First-principles data

NiRhAs [P4/nmm]; r²SCAN; relative energy of the half-Heusler phase: 86 meV atom⁻¹
LiBeAs [P4/nmm, tetragonal]; r²SCAN+rVV10; relative energy of the half-Heusler phase: 65 meV atom⁻¹
RhPdAs [P4/nmm]; r²SCAN; relative energy of the half-Heusler phase: 82 meV atom⁻¹
LiScSn [P4/nmm]; r²SCAN; relative energy of the half-Heusler phase: 121 meV atom⁻¹